Simulation summary

Formula; Symmetry; System; Theory; Minimum C-Mo distance [Å]
cubic molybdenum; Im-3m; Cu_Mo + C_i defect complex, cell with 108 lattice sites, defect–defect distance 1.89 Å, 4 bridging host atoms, C 5-fold coordinated to Mo; r²SCAN; 2.02